With HSE, we obtain for Si on Zr's site next to Y on Zr's site in monoclinic ZrO2 in P21/c (charge 0, spin 1/2, about C1 symmetry, nucleus: Zr with 7 O at 2.05 to 2.31 Å, 2.12 Å from the atom with the most spin) (remark: a lower, rearranged state exists; the isotropic part is numerically unsure by about 3 MHz; the isotropic part lacks core polarization) an isotropic ⁹¹Zr HFCC of 23.0 MHz.

Calculations on the La_Hf–Va_O center in ordered Hf0.5Zr0.5O2 in Pc (polar orthorhombic phase, Hf and Zr in alternate (001) planes, charge +2, spin 1/2, on the O site with 2 Hf and 1 Zr at a mean 2.11 Å, about C1 symmetry, nucleus: Zr with 7 O at 2.03 to 2.28 Å, 2.28 Å from the atom with the most spin) with r²SCAN on HSE06 geometries (remark: the defect's images may have set the spin's place; the isotropic part is numerically unsure by about 3 MHz; the isotropic part lacks core polarization; in a test radical the isotropic part was over 25% off the all-electron value) yield an isotropic ⁹¹Zr HFCC of 4.62 MHz.

Calculations on the Zn_Al–Zr_Al center in aluminum nitride (charge +1, spin 1/2, about Cs symmetry, nucleus: Zr with 5 N at 2.03 to 2.93 Å, part of the defect, 4.98 Å from the atom with the most spin) with r²SCAN on HSE06 geometries (remark: the isotropic part is numerically unsure by about 3 MHz; the isotropic part lacks core polarization; in a test radical the isotropic part was over 25% off the all-electron value) yield an isotropic ⁹¹Zr HFCC of -11.3 MHz.

Calculations on the N_O–P_Si center in zirconium orthosilicate in I41/amd (charge -1, spin 1/2, about C1 symmetry, nucleus: Zr with 8 O at 2.20 to 2.32 Å, with the most spin) with r²SCAN on HSE06 geometries (remark: hardly checked against measurements for such a metal; this charge is never the stable one; much of the isotropic part may be the PAW potential's error; the isotropic part is numerically unsure by about 3 MHz; the orbital term is left out, and may be large; the isotropic part lacks core polarization; in a test radical the isotropic part was over 25% off the all-electron value) yield an isotropic ⁹¹Zr HFCC of 157 MHz.